Compound; Symmetry; Case; Method; Remark; Result; experiment
BaSeS; Cc; -; PET-OMat-S (machine-learned potential); -; volume 32.6 Å³ per atom; -
gallium monoarsenide; R-3m; -; r²SCAN; -; "theoretical widest gap near the Fermi level 0.450 eV; theoretical gap between filled and empty levels 0.450 eV"; GaAs (phase not stated): band gap = 1.43 eV (E0 gap)
ZrTa2C3; C2/m; Sc substituting for Zr, 25% Sc; MS2; -; density of states within about 0.4 eV of the Fermi level 0.261 states/eV per atom; -
Al2InN3; P-3m1; (10-10) surface, 10.5 Å film; PBE+D3(BJ); doubtful: it includes the strain energy of another functional's geometry; surface energy 3.27 J/m²; -